compound	symmetry	case	functional	remark	calculated energy band gap [eV]
GaRu$_2$P	#4	-1% [001] uniaxial strain	r2SCAN meta-GGA	doubtful: the gap is so narrow that the bands may be crossed or inverted	0.09